Simulation summary

1. Zn3Cd2S4Te in #160: PET-OMat-S (machine-learned potential) V/N 24.2 Å³ per atom
2. InScN2(11-20) surface in #156, 7.1 Å thick film: GGA-PBE electron affinity 3.22 eV
3. Pb4SeS3 in Pm-3m: rVV10+SOC GH 27.83 GPa, polycrystalline Young's modulus (Hill) 71.00 GPa, mixing energy relative to PbSe and PbS in the Fm-3m structure 9.523 meV per atom, polycrystalline Poisson's ratio ν (Hill average) 0.276, speed of sound (longitudinal, polycrystalline) 3.477 km s⁻¹, vt (polycrystal) 1.935 km s⁻¹
4. wurtzite GaN, Zn-for-Ga substitution (Zn_{Ga}), 25% Zn doping: GGA-PBEsol (remark: doubtful) total spin moment ms of the cell 0.220 μB, largest local spin magnetic moment μ_spin 0.059 μB